## uncovered (0001) face of ruthenium, surface Ru atom (bonded to H and 9 Ru, and to Si of the adsorbate; 0.1 Å above the adsorbate-free surface's top heavy atom; one of 3 alike) beside reacted SiH3Cl (split into ClSi (on Ru) and 3 × H (on Ru)), adsorbate coverage of 0.99 per nm²
r2SCAN ΔSCF on r2SCAN+rVV10 geometries results
remark: its lab check passed, but had no case like this; other products may be lower
Ru 3d5/2 binding energy (referenced to the Fermi level, calibrated to one measured line): 279.62 eV
Ru 3d5/2 chemical shift referenced to the substrate's own Ru 3d5/2 line: -0.37 eV
initial-state contribution to the Ru 3d5/2 core-level shift relative to the substrate peak: -0.39 eV
core-hole screening contribution to the Ru 3d5/2 BE shift relative to the substrate signal: 0.02 eV